Simulation summary

Calculations on Sr2Pb2CuFeO6 (Pnc2) with DFT (r2SCAN) yield a mean spins with what they induce (Fe) of 4.74 μB. With DFT (r2SCAN), we obtain for VS2 (R-3m) a mean spins with what they induce (V) of 0.98 μB. Calculations on Sr2CrTaO6 (I4/m) with r2SCAN+U yield a mean spins with what they induce (Cr) of 3 μB. Calculations on Li2VCl4 (Cmmm) with r2SCAN+U yield a mean spins with what they induce (V) of 3 μB. With DFT (r2SCAN), we obtain for MoMn4Ga (F-43m) a mean spins with what they induce (Mn) of 1.8 μB. With DFT (r2SCAN), we obtain for YCrSe3 (Pnma) a mean spins with what they induce (Cr) of 3 μB. Calculations on CoFeF6 (P-1) with r2SCAN+U yield a mean spins with what they induce (Co) of 4 μB and a mean spins with what they induce (Fe) of 5 μB. Calculations on α-MnTe (P63/mmc) with DFT (r2SCAN) yield a mean spins with what they induce (Mn) of 4.73 μB.